First-principles data

1. cubic diamond (C), substitutional Bi atom, neutral charge state with 1 unpaired electron: hybrid DFT (HSE06) (remark: from a small supercell, whose images affect the defect strongly) nearest-neighbor Bi–C distance 1.95 Å, Bi–C stretching force constant for the nearest C atom 34.1 eV/Å², Bi–C distance (2nd to 4th nearest C atoms) 1.95 Å, Bi–C stretching force constant for the 2nd to 4th nearest C atoms 30.9 eV/Å²